| compound | symmetry | case | method | remark | result | experimental value |
|---|---|---|---|---|---|---|
| calcium zirconium oxide | I4/mcm | - | HSE | - | computed E_g 5.4 eV | - |
| BiInCsH | P3m1 | - | GGA-PBEsol | - | atomic volume 32 Å³/atom | - |
| Ag3NiAl2 | C2/m | - | r²SCAN+rVV10 | - | DOS within ~0.2 eV of E_F 0.328 states/eV per atom | - |
| P2WO6 | C2/m | - | PET-MAD-S 1.6 (machine-learned potential) | - | minimum optical phonon frequency ω_min at the Γ point (imaginary modes negative) -344.2 1/cm | - |
| Ni3PdV2 | P4/mmm | - | GGA-PBEsol | without LO-TO splitting | maximum zone-center phonon frequency (no LO-TO splitting) 297 1/cm | - |
| SiPb | I-4m2 | - | SCAN | - | atomic volume 24 Å³/atom | - |
| Cu2HgGeTe4 | C2 | - | GGA-PBEsol | - | atomic volume 28 Å³/atom | - |
| Mn2Co21B6 | Fm-3m | - | GGA-PBEsol | - | DOS within ~0.4 eV of E_F 1.226 states/eV per atom; spin polarisation in the vicinity of the Fermi level -19.64 %; max. atomic spin moment m_s 2.333 μ_B | - |
| NiZrSi | Pnma | - | SOGGA | - | atomic volume 14 Å³/atom | - |
| Cs2AgBiCl6 double perovskite | Fm-3m | -2.25% biaxial strain in the (001) plane | vdW-DF-C09 | - | elastic strain energy 7.060 meV/atom; avg. in-plane stress (+ = tension) -1.758 GPa | - |
| CaSF | C2/m | - | r²SCAN | - | computed E_g 2.6 eV | - |
| rock-salt nickel(II) oxide | - | under biaxial strain of +0.8% in the (001) plane | DFT-LDA | not the ground state | computed E_g 0.0 eV | unstrained NiO (rock salt, Fm-3m): band gap 3.7 eV |
| zinc titanium nitride | P3m1 | - | HSE | doubtful: it includes the strain energy of another functional's geometry | formation energy from the elements -0.9 eV per atom | - |
| MgVO3 | Cmcm | -3% biaxial strain in the (010) plane, other dimensions held | HSE | - | strong-absorption edge at α = 10 × 10⁴ cm⁻¹ 4.331 eV; R(589 nm) 8.146 %; real part of the complex refractive index at 589 nm 1.799; absorption index k at 589 nm 0.000; real part of the complex refractive index at 193 nm 2.101; absorption index k at 193 nm 0.003 | - |
| InAlNb6 | Pm-3 | - | mBEEF | - | DOS within ~0.2 eV of E_F 1.267 states/eV per atom | - |
| ZrCaPI | R3m | - | MACE-MPA-0 (machine-learned potential) | - | minimum optical phonon frequency ω_min at the Γ point (imaginary modes negative) 73.07 1/cm | - |
| rhombohedral double perovskite BiBa2SbO6 | - | +1% (0001) biaxial strain, out-of-plane dimension fixed | vdW-DF2 | - | elastic strain energy 2.350 meV/atom; avg. in-plane stress (+ = tension) 2.404 GPa | - |
| NdLuO2 | R-3m | lattice parameters set to GdNdO2 values | HSE | - | total magnetic moment per atom 0.9 μ_B/atom | - |
| Ni7CoSi2 | I4/mmm | - | MACE-MPA-0 (machine-learned potential) | not the ground state; without LO-TO splitting | maximum zone-center phonon frequency (no LO-TO splitting) 372 1/cm | - |
| AgOsTaO6 | P312 | - | r²SCAN | - | total magnetic moment per atom 0.2 μ_B/atom | - |
| CdLi2STe | P3m1 | under biaxial strain of +3% in the (0001) plane | WC | - | directionally averaged hole effective mass (harmonic mean) 0.504 m_0; elastic strain energy 8.235 meV/atom; avg. in-plane stress (+ = tension) 2.013 GPa | - |
| rosiaite-type nickel antimonate | - | at a pressure of 4.5 GPa | r²SCAN | - | total magnetic moment per atom 0.2 μ_B/atom | - |
| GaRhRuMn | R3m | at a pressure of 12 GPa | rMS-RPBEl | - | DOS within ~0.4 eV of E_F 0.527 states/eV per atom; max. atomic spin moment m_s 3.225 μ_B | - |
| Hf7Si | I4/mmm | - | MACE-MPA-0 (machine-learned potential) | - | minimum optical phonon frequency ω_min at the Γ point (imaginary modes negative) -67.64 1/cm | - |